DFT results

[HSE] Mo₂V₆Nb, film with its surfaces parallel to the (001) planes, about 9 Å thick (on the ordered crystal's own axes), with Cr for the outermost V: N(E) within ~0.2 eV of EF = 0.790 states/eV per atom
[r2SCAN+D4] GaCu₂La₂ (space group P4/mbm, tetragonal), (101) facet, 5.2 Å film (remark: doubtful): N(E) within ~0.2 eV of EF = 0.743 states/eV per atom
[GGA-PBEsol] Rh₄TiMg₃ (space group R3̄m, rhombohedral), (101̄0) facet, 3.8 Å film (remark: doubtful): N(E) within ~0.2 eV of EF = 0.744 states/eV per atom
[PBEsol+D3(BJ)] CePdIn4 (space group Cmcm), (110) surface, 4.4 Å film: N(E) within ~0.2 eV of EF = 2.181 states/eV per atom, largest atomic spin magnetic moment = 0.892 μB
[HSE] ScGe₃ (space group Cmcm, orthorhombic), (001) facet, 3.8 Å film: N(E) within ~0.2 eV of EF = 0.189 states/eV per atom
[HSE] NiSn (space group P6/mmm): N(E) within ~0.2 eV of EF = 0.469 states/eV per atom
[GGA-PBEsol] GaNi₂Mg (space group P4/mmm, tetragonal), (110) facet, 6.2 Å film (remark: doubtful): N(E) within ~0.2 eV of EF = 0.737 states/eV per atom
[HSE] InAgKCl₆ (space group C2, monoclinic): N(E) within ~0.2 eV of EF = 0.581 states/eV per atom
[r2SCAN-L] MnAl2Ge (space group Cmcm): N(E) within ~0.2 eV of EF = 0.217 states/eV per atom, degree of spin polarisation around EF = 10.85 %, largest atomic spin magnetic moment = 0.851 μB
[r²SCAN] Nb5Cr (space group Cmmm), (010) surface, 20.0 Å film: N(E) within ~0.2 eV of EF = 1.176 states/eV per atom
[r2SCAN+D3(BJ)-ATM] GaIn₅Mg₄ (space group P1̄, triclinic): N(E) within ~0.2 eV of EF = 0.338 states/eV per atom
[MS1] titanium (Ti) (space group R3̄m, rhombohedral), (112̄0) facet, 5.8 Å film: N(E) within ~0.2 eV of EF = 1.049 states/eV per atom
[vdW-DF-cx] Ti6O (space group Cmmm): N(E) within ~0.2 eV of EF = 0.785 states/eV per atom
[HSE] InZnZr₂ (space group I4/mmm, tetragonal), (100) facet, 4.3 Å film: N(E) within ~0.2 eV of EF = 1.165 states/eV per atom
[HSEsol+SOC] AuRh₂La₂ (space group P4/mbm, tetragonal): N(E) within ~0.2 eV of EF = 0.493 states/eV per atom
[GGA-PBEsol] CrZrTaC3 (space group Imm2), (010) surface, 8.9 Å film: N(E) within ~0.2 eV of EF = 0.557 states/eV per atom, degree of spin polarisation around EF = 46.22 %, largest atomic spin magnetic moment = 1.639 μB